DFT results

With r²SCAN with HSE06 band edges + a polaron self-interaction correction, we obtain for strontium on the hafnium site (SrHf) in HfZrO4 (hafnium zirconium oxide) [Cmmm] (remark: such peaks were too low in GaN) a PL peak position for radiative electron capture by the -1 charge state of 3.16 eV.

Calculations on ruthenium on the gallium site (RuGa) in cubic Ga3AlP4 (gallium aluminum phosphide) [P-43m] (an ordered alloy) with r²SCAN with HSE06 band edges (remark: such peaks were too low in GaN) yield a PL peak position for radiative electron capture by the +1 charge state of 1.14 eV.